DFT results

Compound	Space group	System	Theory	Remark	Result
Al(CH3CH(CH2)CH3)Br* → AlBr* + CH3CH(CH2)CH3* on the Al-terminated Al3Ta(110) surface	-	-	RPBE//rev-vdW-DF2	-	forward barrier E_a,fwd, referenced to the adsorbed reactant 1.09 eV
bare monoclinic HfO2(-111)	-	band of the Si-O stretch of O bonded to two Hf and Si (mixed with the skeletal bend at Si bonded to three C and O; one mode per cell) at the reacting site after the step SiMe3(NMe2) → SiMe3* + NMe2*, 1.3 nm² cell	r²SCAN+rVV10	not checked against measurements; the product may have lower forms	out-of-plane IR intensity per cell 180 km/mol
CH3C(CH2)N* dissociation to CH3CN* + CH2* on CoSi2(111)-Si	-	-	RPBE//rev-vdW-DF2	-	forward barrier E_a,fwd, referenced to the adsorbed reactant 1.70 eV
t-ZrO2 (P42/nmc)	-	in-plane lattice fixed to the polar phase's (011) plane at +3% biaxial strain, most stable orientation of this phase	HSE06 on r²SCAN+rVV10 geometries	not checked against measurements; the tetragonal cell is distorted, and is tetragonal only on average	calculated E_gap 5.5 eV
amorphous Si3N4 with 4.3 NH2 and 4.3 NH per nm²	-	reaction CF3C2H4SH → C3H4F3S* + H* (by S-H scission, opening one of the surface's Si-N bonds), 1.16 nm² cell, gas at 10 Pa	transition-state theory on optB88-vdW//r²SCAN+rVV10	r2SCAN+rVV10 missed its lab check on sticking probabilities; its edge-sharing tetrahedra may be unusually reactive; one patch of a glass that a learned potential made; the slab has a lower form; with estimated vibrations	log10 k_fwd (k_fwd in s⁻¹, adsorbed reactant) at 250 °C 4.8
oxygen vacancy (V_O) close to the interface between amorphous HfO2 and amorphous InGaZnO4	-	2.4 Å into the a-InGaZnO4 from interface 1	HISS	one site in one model; shallow levels aren't counted; includes a wider rearrangement of the stack; a lower structure may be missing	stable charge state across the a-InGaZnO4 band gap 2 e
Ge	Fd-3m	recoiling Ge atom, bonded to 4 Ge, 144-atom cell at 0 K, kicked along [-0.04 -0.73 1], 35° from pointing at a bonded neighbour, on a line that passes 0.6 Å from the Ge atom 4.0 Å ahead, one trajectory after a recoil of 51.4 eV	r²SCAN molecular dynamics	-	recoil atom kinetic energy after 59.18 fs 5.08 eV; recoil atom kinetic energy after 88.95 fs 3.97 eV; recoil atom kinetic energy after 134.08 fs 0.31 eV; recoil atom kinetic energy after 201.88 fs 0.11 eV; recoil atom kinetic energy after 298.81 fs 0.20 eV; recoil atom kinetic energy after 446.33 fs 0.79 eV
gas-phase reaction AsH2(NMe2) → AsH3 + MeN=CH2	-	-	PBE0-D3(BJ)	-	transition-state imaginary wavenumber (magnitude) 740 cm⁻¹; d(C-H) of the breaking bond in the transition state 2.179 Å; d(As-N) of the breaking bond in the transition state 1.958 Å; R_TS(As-H) for bond formation 2.008 Å
the aqueous reaction NH3 + SiH2(SiH3)2 → SiH2(NH2)(SiH3) + SiH4	-	undissociated molecules at 1 mol/L in pure water, no explicit solvent	PBE0-D3(BJ)/SMD//B3LYP-D4	checked against only a few measurements	G(products) − G(reactants) at 25 °C -15.9 kJ mol⁻¹
gaseous Al(allyl)2	-	name: bis(allyl)aluminium	ωB97X-D3(BJ)	-	distance from the Al centre to the nearest ligand C atom 1.994 Å; longest Al–C distance from the central atom to a ligand 3.731 Å; allyl-Al-allyl angle 94 degrees
reaction TiCl3(OSiH3)(g) + e⁻ → TiCl2(OSiH3)⁺(g) + Cl(g) + 2e⁻	-	-	r²SCAN-D4//ωB97X-D3(BJ)	not checked against measurements	thermodynamic threshold (T = 0 K) 12.29 eV
gaseous Si(OMe)3(StBu)	-	-	PBE0-D3(BJ)	-	permanent electric dipole moment 0.85 D; orbital energy of the HOMO -6.87 eV; calculated HOMO-LUMO separation 6.68 eV; zero-point vibrational energy 665.1 kJ mol⁻¹; S⦵(298 K) 562 J/(mol K); harmonic wavenumber of the strongest infrared band 1137 cm⁻¹
amorphous In-Ga-Zn-O (In:Ga:Zn = 5:1:6)	-	Ga atom (neighbours O at 1.89, 1.92, 1.92, 1.98 and 1.99 Å; nearest metal Ga at 3.03 Å), non-defective cell, melt-quench realization 3	LAK ΔSCF on r²SCAN geometries	not checked against measurements; a learned potential made the glass	Ga 2p XPS binding energy shift vs. the mean over Ga atoms in the defect-free film 0.07 eV
the gas-phase dissociative ionization e⁻ + WH2Cl4 → WH2Cl3⁺ + Cl + 2 e⁻	-	-	ωB97M-V//ωB97X-D3(BJ)	not checked against measurements	thermodynamic threshold (T = 0 K) 10.88 eV
P-4m2 Si3Ge with 3.8×10²⁰ As atoms/cm³ occupying 3.12% of the Ge positions	-	ordered alloy supercell, periodic charge-neutral doping, pristine r2SCAN lattice constants, SOC not included	TASK on r²SCAN geometries	the same calculation in HSE06 missed its lab check	calculated dopant-induced band-gap change ΔE_g between host-derived band edges -0.077 eV
breakdown of CH2NH already adsorbed on Al/Co-terminated CoAl(110) into CH2* and NH*	-	-	optB88-vdW//rev-vdW-DF2	the same calculation in rev-vdW-DF2 missed its lab check	forward barrier E_a,fwd, referenced to the adsorbed reactant 1.07 eV; E_a,app (from the gas-phase reactant) -0.80 eV
θ-TaN(0001), with a full layer of NH in the places of the next N	-	surface N atom (bonded to 3 Ta, and to Hf of the adsorbate; level with the adsorbate-free surface's top heavy atom) beside the adsorbed product of the step N-H* + HfCl4 → N-HfCl3* + HCl, coverage 1.12 per nm²	r²SCAN ΔSCF on r²SCAN+rVV10 geometries	its lab check passed, but had no case like this; an idealized termination; the slab is probably too thin, so it may be 0.4 eV off; the product may have lower forms	N 1s core-level binding energy relative to E_F (calibrated against one experimental peak) 395.65 eV; ΔBE(N 1s) vs. the substrate peak -2.25 eV; initial-state N 1s chemical shift referenced to the substrate signal -1.95 eV; final-state (screening) contribution to the N 1s binding energy shift from the substrate line -0.30 eV
the reaction Ir(MeCp)(chd)(g) + 12 NH3(g) → Ir(s) + 12 HCN(g) + 39/2 H2(g)	-	chd: 1,3-cyclohexadiene	RPBE//rev-vdW-DF2	this method missed its lab check, putting depositions too far uphill	ΔE_rxn (electronic) 23.39 eV; Gibbs free energy change at 200 °C for gaseous reactants and products each at 1 bar 6.92 eV; Gibbs free energy change at 300 °C for gaseous reactants and products each at 1 bar 4.43 eV; Gibbs free energy change at 400 °C for gaseous reactants and products each at 1 bar 1.89 eV
metallic rhodium (Rh)	Fm-3m	sheared along [100] on (001), cell otherwise free to relax	PBEsol	-	true stress in shear at 1.4% strain 3.00 GPa; true stress in shear at 3.5% strain 7.36 GPa; true stress in shear at 7% strain 14.0 GPa; true stress in shear at 10.5% strain 18.8 GPa; true stress in shear at 12.2% strain 20.1 GPa; true stress in shear at 14% strain 20.8 GPa
single Mo atom on unsupported monolayer hexagonal BN with a one-ring, six-atom pore	-	-	r²SCAN+rVV10	not checked against measurements; the atom falls into the opening, which then holds it; leaving the opening costs more	trans-sheet penetration energy barrier measured from the as-landed position 0.00 eV
aqueous reaction in which the HO2⁻ anion oxidizes the germanium–silicon bond of the SiGe model cluster GeH2(SiH3)-SiH3	-	stepwise oxidative pathway, 1 M etchant, 3 added explicit waters	ωB97M-V/C-PCM//B3LYP-D4	this method missed its lab check	relative Gibbs energy of the pre-reactive complex (25 °C, separated reactants as zero) 25.0 kJ mol⁻¹; G_rel of the 1st TS (forming Si–O bond, 25 °C, zero at separated reactants) 31.7 kJ mol⁻¹; ΔG(INT) vs. separated reactants (bond intact, 25 °C) 1.2 kJ mol⁻¹; Gibbs energy of the second transition state relative to the separated reactants (Ge-O forms, Ge-Si breaks and O-O breaks, 25 °C) 37.3 kJ/mol; free energy of the product complex with respect to the isolated reactants at 25 °C -419.2 kJ mol⁻¹
aqueous-phase conversion of [WO2(HPO4)(OH)(H2O)2]⁻ to [WO2(HPO4)(OH)2(H2O)]²⁻ with release of H⁺	-	ligand, in any protonation state: phosphate	ωB97M-V/SMD//B3LYP-D4 with 12 explicit outer waters	this method missed its lab check; the method's mean absolute error on like measurements is 1.6 log units	−log₁₀ K_a (T = 25 °C) 3.9; Δ_rG° at 25 °C 22.2 kJ mol⁻¹
α-quartz silicon(IV) oxide	P3221	P dopant on a Si site (P_{Si}), atoms exchanged with reservoirs of the pure elements	r²SCAN with HSE06 band edges	not checked against measurements	formation energy with the Fermi level at midgap 2.87 eV; thermodynamically stable charge state at E_F = E_VBM + E_g/2 1 e
HCHO(ads) → HCO(ads) + H(ads) on Si-terminated RhSi(011) (MnP type, axes b < a < c)	-	-	rev-vdW-DF2	not checked against measurements	surface reaction energy ΔE, each adsorbate in its own cell 0.41 eV